Computed values

## Mo4AlS8 (F-43m, No. 216), ε_biax = +1.5% in the (001) plane
LDA results
remark: doubtful: the average over energy may be far from the value at the Fermi level itself, and can even change the other way
electronic density of states near the Fermi level (within about 0.4 eV): 0.371 states/eV per atom